At the r2SCAN+rVV10 level, C7H5NdO7S in P-1, no. 2 shows a Pugh ratio (K/G) of 2.68, a longitudinal sound velocity v_L of 5.02 km/s, a transverse elastic wave velocity v_t of 2.51 km/s, a mean sound velocity v_m of 2.81 km/s, a θ_Debye of 380 K and a minimum phonon thermal conductivity of 1.2 W/m-K.